First-principles data

When Ti4Ru2NiPtBi4 [I-4, #82] is calculated with DFT (LDA) (remark: doubtful: it includes the strain energy of another functional's geometry), the ΔH_mix relative to Ti2RuNiBi2 (I-42d) and Ti2RuPtBi2 (I-42d) is -1.267 meV per atom.